Relaxed structures from a DFT study of Ni on Ga's site at the Ga core of the Lomer edge dislocation in GaAs (F-43m)

They can include metastable forms and reference structures, such as a clean host or a free molecule. Learned potentials proposed many of the starting structures, and made any amorphous part.

The defect in the dipole's cell (As280Ga279Ni, net moment 1.1 μB), relaxed in r2SCAN:
560
Lattice="19.9079 -20.1493 -2.0116 19.9108 20.1493 1.9971 0 0 16.0337" pbc="T T T"
Ga 19.955 -18.001 -0.009
As 22.05 -16.568 -0.011
As 18.075 -16.51 -0.009
Ga 20.447 -12.251 -0.011
Ga 24.443 -12.291 -0.017
Ga 16.55 -12.14 -0.008
Ga 12.634 -11.975 -0.006
As 26.526 -10.9 -0.017
As 18.536 -10.753 -0.009
As 22.461 -10.817 -0.012
As 10.617 -10.669 -0.005
As 14.641 -10.675 -0.008
Ga 8.626 -6.67 -0.002
Ga 12.602 -6.671 -0.007
Ga 16.504 -6.559 -0.008
Ga 20.373 -6.475 -0.009
Ga 24.381 -6.472 -0.011
Ga 28.47 -6.386 -0.013
Ga 32.584 -6.384 -0.012
As 10.616 -5.363 -0.004
As 6.722 -5.222 -0.002
As 14.508 -5.22 -0.006
As 18.36 -5.033 -0.008
As 22.321 -5.026 -0.009
As 26.358 -4.976 -0.011
As 34.694 -4.975 -0.012
As 30.526 -4.858 -0.011
Ga 9.389 -1.234 -0.007
Ga 11.825 -1.234 -0.001
Ga 5.559 -0.814 -0.002
Ga 15.662 -0.81 -0.006
Ga 1.545 -0.736 -0.001
Ga 19.683 -0.736 -0.007
Ga 23.725 -0.696 -0.009
Ga 37.325 -0.696 -0.014
Ga 27.818 -0.621 -0.01
Ga 33.233 -0.621 -0.013
As 10.567 3.133 1.896
As 19.553 -19.402 1.995
Ga 18.295 -15.094 1.995
Ga 22.264 -15.143 1.992
As 20.332 -13.674 1.994
As 24.353 -13.745 1.99
As 16.478 -13.517 1.996
Ga 18.537 -9.359 1.995
Ga 22.461 -9.371 1.992
Ga 26.507 -9.408 1.986
Ga 10.616 -9.327 2
Ga 14.633 -9.329 1.996
As 8.607 -8.013 2.002
As 12.627 -8.013 1.997
As 16.583 -7.93 1.996
As 20.477 -7.9 1.995
As 24.471 -7.934 1.992
As 28.515 -7.882 1.991
Ga 10.61 -4.031 1.999
Ga 6.835 -3.859 2.003
Ga 14.387 -3.856 1.997
Ga 18.159 -3.62 1.996
Ga 22.13 -3.594 1.995
Ga 26.221 -3.522 1.993
Ga 34.831 -3.521 1.992
Ga 30.526 -3.365 1.992
As 8.787 -2.516 1.996
As 12.435 -2.514 2.003
As 5.114 -2.21 2.001
As 16.11 -2.206 1.997
As 20.047 -2.143 1.996
As 24.058 -2.115 1.995
As 36.991 -2.115 1.99
As 28.222 -2.023 1.994
As 32.828 -2.023 1.992
Ga 8.228 1.912 2.001
Ga 12.971 1.929 1.99
Ga 4.071 2.103 2
Ga 17.149 2.109 1.995
Ga 21.182 2.149 1.997
Ga 25.126 2.207 1.996
Ga 35.925 2.208 1.989
Ga 28.791 2.683 1.993
Ga 32.259 2.683 1.992
As 6.257 3.454 1.991
As 14.958 3.466 1.988
As 19.085 3.583 1.998
As 23.064 3.638 1.998
As 26.768 3.935 1.995
As 34.282 3.935 1.991
As 30.525 4.28 1.993
Ga 8.613 7.674 1.955
Ga 12.659 7.72 1.968
Ga 16.709 7.867 1.998
Ga 20.7 7.899 1.999
Ga 24.595 8.01 1.996
Ga 28.511 8.174 1.994
As 10.622 9.228 1.995
As 14.642 9.28 2.004
As 18.69 9.336 2.001
As 22.61 9.397 1.998
As 26.505 9.474 1.996
Ga 24.637 13.588 1.997
Ga 16.767 13.684 2
Ga 20.77 13.675 1.999
As 18.824 15.127 1.998
As 22.781 15.114 1.997
Ga 10.606 4.607 3.947
Ga 19.952 -18.002 4
As 22.046 -16.566 3.997
As 18.074 -16.51 3.999
Ga 20.445 -12.251 3.998
Ga 24.438 -12.292 3.994
Ga 16.549 -12.14 4
Ga 12.633 -11.975 4.002
As 26.516 -10.891 3.996
As 18.536 -10.753 4
As 22.459 -10.816 3.997
As 10.616 -10.67 4.004
As 14.64 -10.675 4.001
Ga 8.626 -6.671 4.007
Ga 12.603 -6.671 4.001
Ga 16.505 -6.56 4
Ga 20.373 -6.476 3.999
Ga 24.382 -6.474 3.996
Ga 28.47 -6.386 3.996
Ga 32.582 -6.385 3.996
As 10.616 -5.363 4.004
As 6.721 -5.222 4.006
As 14.508 -5.22 4.002
As 18.36 -5.033 4
As 22.322 -5.027 3.999
As 26.358 -4.977 3.997
As 34.692 -4.976 3.997
As 30.525 -4.858 3.997
Ga 9.39 -1.24 4.002
Ga 11.825 -1.237 4.006
Ga 5.552 -0.821 4.008
Ga 15.666 -0.812 3.999
Ga 1.543 -0.738 4.007
Ga 19.685 -0.737 4
Ga 23.726 -0.697 4
Ga 37.324 -0.696 3.994
Ga 27.818 -0.621 3.998
Ga 33.233 -0.62 3.996
As 7.74 0.522 3.997
As 13.471 0.534 3.994
As 3.676 0.696 4.004
As 17.548 0.701 3.998
As 21.583 0.748 4.001
As 25.621 0.819 4
As 35.429 0.821 3.993
As 29.281 1.345 3.998
As 31.769 1.345 3.996
Ga 6.412 4.899 3.992
Ga 14.812 4.905 3.994
Ga 18.874 5.008 4.001
Ga 22.846 5.054 4.002
Ga 26.679 5.308 3.999
Ga 34.374 5.308 3.995
Ga 30.527 5.58 3.997
As 8.584 6.205 3.994
As 12.642 6.21 3.983
As 16.785 6.406 4.001
As 20.809 6.474 4.003
As 24.664 6.633 4
As 28.517 6.84 3.998
As 32.536 6.84 3.995
Ga 10.619 10.732 3.994
Ga 14.648 10.758 4.005
Ga 18.685 10.781 4.005
Ga 22.606 10.79 4.002
Ga 26.511 10.82 4.001
As 16.681 12.225 4.007
As 24.56 12.219 4.001
As 12.63 12.27 4.004
As 20.668 12.251 4.003
Ga 22.979 16.528 4.001
Ga 19.013 16.558 4.003
As 21.092 18.006 4
As 19.553 -19.402 6.004
Ga 18.294 -15.095 6.004
Ga 22.263 -15.144 6.003
As 20.331 -13.673 6.003
As 24.351 -13.743 6.001
As 16.478 -13.516 6.005
Ga 18.537 -9.359 6.004
Ga 22.46 -9.371 6.002
Ga 26.504 -9.403 6.002
Ga 10.616 -9.327 6.008
Ga 14.633 -9.329 6.005
As 8.606 -8.014 6.011
As 12.627 -8.013 6.006
As 16.583 -7.929 6.005
As 20.476 -7.899 6.004
As 24.468 -7.932 6.002
As 28.513 -7.882 6.001
Ga 10.611 -4.032 6.008
Ga 6.835 -3.862 6.012
Ga 14.389 -3.858 6.005
Ga 18.161 -3.621 6.004
Ga 22.131 -3.595 6.003
Ga 26.221 -3.522 6.002
Ga 34.829 -3.521 6
Ga 30.526 -3.365 6.001
As 8.787 -2.518 6.005
As 12.438 -2.514 6.011
As 5.113 -2.214 6.011
As 16.112 -2.207 6.004
As 20.049 -2.143 6.004
As 24.059 -2.116 6.004
As 36.99 -2.115 5.998
As 28.222 -2.023 6.002
As 32.827 -2.023 6
Ga 8.187 1.899 6.002
Ga 13.033 1.905 6.005
Ga 4.059 2.097 6.009
Ga 17.167 2.1 6.005
Ga 21.186 2.148 6.005
Ga 25.127 2.207 6.005
Ga 35.924 2.208 5.998
Ga 28.792 2.683 6.002
Ga 32.259 2.683 6
As 10.613 3.103 5.994
As 6.244 3.461 6.005
As 14.982 3.462 6.005
As 19.092 3.583 6.007
As 23.066 3.639 6.006
As 26.769 3.935 6.003
As 34.282 3.935 5.999
As 30.525 4.28 6.001
Ga 8.604 7.704 6
Ga 12.628 7.703 5.996
Ga 16.702 7.859 6.006
Ga 20.696 7.898 6.007
Ga 24.593 8.01 6.005
Ga 28.51 8.174 6.002
As 10.616 9.235 6.005
As 14.625 9.26 6.005
As 18.682 9.332 6.008
As 22.606 9.395 6.006
As 26.503 9.474 6.005
Ga 24.636 13.587 6.006
Ga 16.765 13.682 6.01
Ga 20.769 13.674 6.007
As 18.822 15.126 6.007
As 22.781 15.114 6.005
Ga 19.952 -18.002 8.009
As 22.046 -16.566 8.008
As 18.074 -16.51 8.008
Ga 20.445 -12.251 8.008
Ga 24.438 -12.292 8.009
Ga 16.55 -12.14 8.009
Ga 12.633 -11.975 8.011
As 26.516 -10.891 8.008
As 18.536 -10.753 8.008
As 22.459 -10.816 8.007
As 10.616 -10.67 8.012
As 14.64 -10.675 8.009
Ga 8.627 -6.671 8.015
Ga 12.603 -6.671 8.009
Ga 16.505 -6.56 8.009
Ga 20.373 -6.475 8.008
Ga 24.382 -6.473 8.008
Ga 28.469 -6.386 8.007
Ga 32.582 -6.384 8.006
As 10.617 -5.363 8.013
As 6.721 -5.224 8.015
As 14.508 -5.22 8.011
As 18.36 -5.033 8.009
As 22.322 -5.027 8.008
As 26.358 -4.977 8.007
As 34.692 -4.976 8.004
As 30.525 -4.858 8.005
Ga 9.393 -1.243 8.01
Ga 11.828 -1.241 8.016
Ga 5.55 -0.823 8.015
Ga 15.674 -0.819 8.011
Ga 1.541 -0.739 8.016
Ga 19.688 -0.739 8.009
Ga 23.727 -0.697 8.008
Ga 37.323 -0.696 8.002
Ga 27.819 -0.621 8.007
Ga 33.233 -0.621 8.004
As 7.745 0.524 8.012
As 13.479 0.526 8.016
As 3.675 0.696 8.015
As 17.552 0.698 8.011
As 21.585 0.748 8.01
As 25.622 0.819 8.009
As 35.429 0.821 8.002
As 29.281 1.345 8.006
As 31.769 1.345 8.005
Ga 10.615 4.625 8.013
Ga 6.408 4.9 8.013
Ga 14.821 4.901 8.013
Ga 18.876 5.006 8.012
Ga 22.847 5.054 8.01
Ga 26.679 5.308 8.007
Ga 34.374 5.308 8.003
Ga 30.527 5.58 8.005
As 8.583 6.207 8.013
As 12.648 6.208 8.012
As 16.788 6.406 8.013
As 20.809 6.475 8.012
As 24.664 6.633 8.009
As 28.516 6.84 8.007
As 32.536 6.84 8.004
Ga 10.618 10.735 8.013
Ga 14.638 10.746 8.012
Ga 18.681 10.778 8.012
Ga 22.604 10.789 8.01
Ga 26.51 10.82 8.009
As 16.674 12.218 8.012
As 20.665 12.248 8.011
As 24.559 12.217 8.009
As 12.629 12.268 8.013
Ga 22.976 16.525 8.01
Ga 19.012 16.558 8.01
As 21.092 18.006 8.008
As 19.554 -19.402 10.013
Ga 18.295 -15.094 10.013
Ga 22.264 -15.143 10.013
As 20.332 -13.674 10.012
As 24.353 -13.745 10.013
As 16.478 -13.517 10.013
Ga 18.537 -9.359 10.013
Ga 22.461 -9.371 10.012
Ga 26.508 -9.408 10.018
Ga 10.617 -9.327 10.016
Ga 14.633 -9.329 10.013
As 8.607 -8.013 10.019
As 12.628 -8.013 10.014
As 16.583 -7.93 10.013
As 20.477 -7.9 10.012
As 24.471 -7.934 10.012
As 28.515 -7.882 10.012
Ga 10.611 -4.032 10.017
Ga 6.835 -3.862 10.019
Ga 14.389 -3.858 10.014
Ga 18.161 -3.62 10.014
Ga 22.131 -3.595 10.012
Ga 26.221 -3.522 10.011
Ga 34.83 -3.521 10.008
Ga 30.526 -3.365 10.01
As 8.787 -2.518 10.013
As 12.438 -2.515 10.023
As 5.113 -2.213 10.019
As 16.111 -2.207 10.018
As 20.049 -2.143 10.015
As 24.058 -2.116 10.012
As 36.99 -2.115 10.007
As 28.223 -2.023 10.011
As 32.828 -2.023 10.008
Ga 8.187 1.899 10.023
Ga 13.033 1.905 10.024
Ga 4.059 2.097 10.021
Ga 17.167 2.1 10.017
Ga 21.186 2.148 10.014
Ga 25.127 2.207 10.013
Ga 35.924 2.208 10.006
Ga 28.792 2.683 10.01
Ga 32.259 2.683 10.009
As 10.614 3.103 10.033
As 6.244 3.461 10.02
As 14.982 3.462 10.023
As 19.092 3.583 10.017
As 23.066 3.638 10.015
As 26.769 3.935 10.011
As 34.282 3.935 10.008
As 30.526 4.28 10.009
Ga 8.604 7.704 10.027
Ga 12.629 7.703 10.028
Ga 16.702 7.859 10.02
Ga 20.696 7.898 10.016
Ga 24.593 8.01 10.013
Ga 28.51 8.174 10.011
As 10.617 9.235 10.02
As 14.626 9.26 10.019
As 18.683 9.332 10.017
As 22.606 9.395 10.015
As 26.503 9.474 10.013
Ga 24.636 13.586 10.014
Ga 16.765 13.682 10.014
Ga 20.768 13.673 10.014
As 18.822 15.126 10.013
As 22.78 15.112 10.014
Ga 19.955 -18.001 12.017
As 22.05 -16.568 12.016
As 18.075 -16.51 12.016
Ga 20.447 -12.251 12.016
Ga 24.443 -12.291 12.02
Ga 16.55 -12.14 12.017
Ga 12.634 -11.975 12.019
As 26.526 -10.9 12.02
As 18.537 -10.753 12.017
As 22.461 -10.817 12.015
As 10.617 -10.669 12.021
As 14.641 -10.675 12.017
Ga 8.627 -6.671 12.023
Ga 12.603 -6.671 12.018
Ga 16.504 -6.56 12.017
Ga 20.373 -6.475 12.016
Ga 24.381 -6.472 12.015
Ga 28.47 -6.386 12.016
Ga 32.584 -6.384 12.015
As 10.616 -5.363 12.021
As 6.722 -5.222 12.024
As 14.508 -5.22 12.02
As 18.36 -5.033 12.018
As 22.321 -5.026 12.016
As 26.358 -4.976 12.015
As 34.694 -4.975 12.013
As 30.526 -4.858 12.014
Ga 9.39 -1.24 12.018
Ga 11.825 -1.237 12.025
Ga 5.553 -0.82 12.023
Ga 15.666 -0.812 12.023
Ga 1.542 -0.738 12.024
Ga 19.685 -0.737 12.019
Ga 23.726 -0.697 12.017
Ga 37.324 -0.696 12.011
Ga 27.818 -0.621 12.015
Ga 33.233 -0.621 12.013
As 7.741 0.524 12.028
As 13.471 0.535 12.037
As 3.676 0.696 12.026
As 17.548 0.701 12.024
As 21.583 0.748 12.019
As 25.621 0.819 12.017
As 35.429 0.82 12.01
As 29.281 1.345 12.014
As 31.769 1.345 12.013
Ga 6.413 4.899 12.033
Ga 14.812 4.905 12.033
Ga 18.874 5.008 12.022
Ga 22.847 5.054 12.019
Ga 26.679 5.308 12.016
Ga 34.374 5.308 12.012
Ga 30.527 5.58 12.014
As 8.585 6.205 12.033
As 12.643 6.211 12.041
As 16.786 6.406 12.025
As 20.809 6.474 12.021
As 24.664 6.633 12.018
As 28.517 6.84 12.015
As 32.536 6.84 12.012
Ga 10.618 10.733 12.031
Ga 14.648 10.76 12.018
Ga 18.685 10.781 12.02
Ga 22.606 10.79 12.019
Ga 26.511 10.82 12.017
As 16.682 12.226 12.017
As 24.56 12.218 12.018
As 12.63 12.27 12.021
As 20.668 12.25 12.019
Ga 22.976 16.525 12.018
Ga 19.012 16.557 12.018
As 21.091 18.005 12.017
Ga 10.608 4.608 12.079
As 19.554 -19.402 14.021
Ga 18.296 -15.094 14.02
Ga 22.27 -15.142 14.019
As 24.362 -13.751 14.018
As 20.335 -13.675 14.019
As 16.479 -13.517 14.022
Ga 18.537 -9.359 14.021
Ga 22.461 -9.37 14.019
Ga 26.504 -9.406 14.018
Ga 10.616 -9.327 14.025
Ga 14.633 -9.329 14.021
As 8.607 -8.013 14.027
As 12.627 -8.013 14.023
As 16.583 -7.93 14.022
As 20.476 -7.899 14.02
As 24.469 -7.932 14.019
As 28.515 -7.882 14.018
Ga 10.61 -4.031 14.025
Ga 6.836 -3.859 14.028
Ga 14.387 -3.856 14.023
Ga 18.159 -3.62 14.022
Ga 22.13 -3.594 14.021
Ga 26.221 -3.521 14.019
Ga 34.831 -3.52 14.017
Ga 30.527 -3.365 14.018
As 8.787 -2.516 14.022
As 12.435 -2.514 14.03
As 5.114 -2.21 14.029
As 16.11 -2.206 14.026
As 20.047 -2.143 14.023
As 24.058 -2.115 14.021
As 36.991 -2.115 14.016
As 28.223 -2.023 14.019
As 32.828 -2.023 14.017
Ga 8.232 1.915 14.026
Ga 12.972 1.931 14.038
Ga 4.071 2.103 14.029
Ga 17.15 2.109 14.027
Ga 21.182 2.149 14.023
Ga 25.126 2.207 14.022
Ga 35.925 2.208 14.015
Ga 28.791 2.683 14.018
Ga 32.259 2.683 14.017
As 6.257 3.454 14.033
As 14.96 3.466 14.04
As 19.086 3.583 14.026
As 23.064 3.638 14.023
As 26.768 3.935 14.02
As 34.282 3.935 14.016
As 30.525 4.28 14.018
Ga 16.71 7.867 14.028
Ga 20.7 7.899 14.024
Ga 24.595 8.01 14.022
Ga 28.512 8.174 14.019
As 10.622 9.229 14.03
As 14.644 9.282 14.02
As 18.69 9.336 14.025
As 22.61 9.397 14.023
As 26.505 9.474 14.021
Ga 24.637 13.588 14.022
Ga 16.767 13.684 14.024
Ga 20.77 13.675 14.023
As 18.823 15.127 14.022
As 22.781 15.114 14.022
As 10.572 3.141 14.135
Ga 8.613 7.673 14.072
Ga 12.661 7.723 14.053
As 7.742 0.531 16.028
As 13.471 0.536 16.032
As 3.677 0.697 16.031
As 17.546 0.701 16.028
As 21.582 0.749 16.026
As 25.621 0.819 16.026
As 35.429 0.82 16.019
As 29.281 1.345 16.023
As 31.769 1.345 16.022
Ni 10.702 4.663 16.036
Ga 6.452 4.919 16.029
Ga 14.8 4.948 16.029
Ga 18.879 5.011 16.029
Ga 22.849 5.055 16.027
Ga 26.68 5.308 16.024
Ga 34.375 5.308 16.02
Ga 30.528 5.58 16.022
As 8.666 6.119 16.03
As 12.631 6.224 16.025
As 16.799 6.411 16.031
As 20.814 6.475 16.029
As 24.666 6.633 16.026
As 28.518 6.84 16.023
As 32.537 6.84 16.021
Ga 10.621 10.732 16.03
Ga 14.651 10.76 16.03
Ga 18.686 10.782 16.029
Ga 22.607 10.79 16.027
Ga 26.511 10.82 16.026
As 16.683 12.227 16.029
As 24.561 12.219 16.026
As 12.632 12.271 16.029
As 20.669 12.251 16.028
Ga 22.979 16.528 16.027
Ga 19.013 16.558 16.027
As 21.092 18.006 16.026
